Simulation summary

TiZrHfTe₆ [P3m1, no. 156] (ε_biax = +1.5% in the (0001) plane, all other strains zero) was studied in PBE+D3(BJ), where its mean nearest-neighbour (NN) spacing equals 2.848 Å, its smallest first-neighbour distance of hafnium equals 2.870 Å and its longest center-to-vertex distance in the Hf coordination polyhedron equals 2.870 Å. Within PBEsol, WO₂ [P4₂/mnm, no. 136] (at the lattice parameters of GeO₂) is found to have a mean nearest-neighbour (NN) spacing of 1.846 Å and a mean bond length between the W site and its 6 nearest neighbours of 1.903 Å. Within PBEsol, AlRu [Pm-3m] (on the lattice of HfRu) is found to have a mean nearest-neighbour (NN) spacing of 2.780 Å and a mean bond length between the Al site and its 8 nearest neighbours of 2.780 Å. In₂SbF [P4/nmm, no. 129] (at the lattice parameters of In₂AsF) was studied in PBEsol, where its mean nearest-neighbour (NN) spacing equals 2.696 Å and its mean bond length between the Sb site and its 5 nearest neighbours equals 3.004 Å. Ni₂PdCoFe₄ [Amm2, no. 38] (ε_biax = +4.5% in the (001) plane, all other strains zero) was studied in PBEsol, where its mean nearest-neighbour (NN) spacing equals 2.520 Å, its smallest first-neighbour distance of iron equals 2.509 Å and its longest center-to-vertex distance in the Fe coordination polyhedron equals 2.745 Å. Within PBE+D3(BJ), BiAl₂Br [Cm, no. 8] (at the lattice parameters of Al₂SbBr) is found to have a mean nearest-neighbour (NN) spacing of 2.595 Å and a mean distance between the Bi site and its first-shell neighbors of 2.808 Å. Within PBE, GeSiO₄ [P2₁/c, no. 14] (ε_biax = +2.4% in the (010) plane, all other strains zero) is found to have a mean nearest-neighbour (NN) spacing of 1.825 Å, a smallest first-neighbour distance of silicon of 1.794 Å and a longest center-to-vertex distance in the Si coordination polyhedron of 1.903 Å. Ag3Sn [P-6m2] was studied in LDA (remark: doubtful), where its mean nearest-neighbour (NN) spacing equals 2.846 Å. ZrHfCN [P3m1, no. 156] (uniaxially strained by +2.4% along [11̄00], zero transverse strain) was studied in r2SCAN, where its mean nearest-neighbour (NN) spacing equals 2.302 Å, its smallest first-neighbour distance of carbon equals 2.294 Å and its longest center-to-vertex distance in the C coordination polyhedron equals 2.341 Å. Co₂LaGeSi [I4mm, no. 107] (ε_biax = -2.25% in the (110) plane, all other strains zero) was studied in PBE, where its mean nearest-neighbour (NN) spacing equals 2.444 Å, its smallest first-neighbour distance of germanium equals 2.349 Å and its longest center-to-vertex distance in the Ge coordination polyhedron equals 2.349 Å. Within r2SCAN, CrVO4-type PVO₄ (ε_biax = -2.25% in the (001) plane, all other strains zero) is found to have a mean nearest-neighbour (NN) spacing of 1.592 Å, a smallest first-neighbour distance of oxygen of 1.511 Å and a longest center-to-vertex distance in the O coordination polyhedron of 1.549 Å. rhombohedral NbKO₃ [R3m, no. 160] (uniaxially strained by +2% along [112̄0], zero transverse strain) was studied in PBEsol, where its mean nearest-neighbour (NN) spacing equals 2.064 Å, its smallest first-neighbour distance of niobium equals 1.890 Å and its longest center-to-vertex distance in the Nb coordination polyhedron equals 2.162 Å.